ordered In₂.₅Al₀.₅O₂ [R3̄m] was studied in r²SCAN, where its formation energy equals -1.56 eV per atom.
NH4FeMo2O8 [Pnma] was studied in r2SCAN+U, where its density equals 3.56 g/cm³ and its energy above competing phases equals 44 meV/atom.
Within r²SCAN, Mn8Cu3Ga5 [P4/mmm] is found to have a volume of 13.8 Å³ per atom.
NiZnAsBr [Pm] was studied in r2SCAN+rVV10, where its formation energy equals -0.52 eV per atom.
AuSbS₃ [Pbcm] was studied in r2SCAN+rVV10, where its volume equals 22.6 Å³ per atom.
Within r2SCAN+U, Sr₂BiFeO₆ [C2/m] is found to have a volume of 13.2 Å³ per atom.
Within r2SCAN+U, Sr₂NiIrO₆ [P2₁/c] is found to have a bulk modulus of 151 GPa.
Ta₂VNi₆Ga₃ [P6₃/mmc] was studied in r²SCAN, where its bulk modulus equals 195 GPa.
Within r2SCAN+D4, Ge₂As₂Te₅ [P3̄m1] is found to have a calculated band gap of 0.30 eV.
Within r²SCAN, CuZnGaS₃ [C222] is found to have a bulk modulus of 84 GPa.
Cu₂₅Al₇ [Fm3̄m] was studied in r²SCAN, where its shear modulus equals 36.9 GPa and its Young's modulus equals 103 GPa.
CaTi₂Te₅ [Cmcm] was studied in r²SCAN, where its calculated band gap equals 0.00 eV.